Computed values

| Formula | Symmetry | Case | Functional | net spin moment [μB per atom] |
|---|---|---|---|---|
| B2 MnNi | Pm$\bar{3}$m | +3% uniaxial strain along [001] | BLYP | 2.19 |
| CrGa$_2$S$_4$ | P$\bar{3}$m1 | - | r2SCAN meta-GGA | 0.56 |
| CoSiV | P$\bar{6}$2m | - | DFT (PBEsol) | 0.04 |
| ZnFeP2O7 | P1 | - | PBEsol+U | 0.36 |